Calculated properties

compound & method & W$_{sep}$ [J/m^2] & interfacial work of adhesion (bounded above by 2γ of the metal) [J/m^2] & contact angle (CA) [°] & interface distance d$_{int}$ [Å] \\
\hline
Al3Sc(111) on Al-ended Ti2AlC(0001) (211 MAX structure) & r2SCAN+rVV10 & 2.30 & 2.30 & 58 & 2.39 \\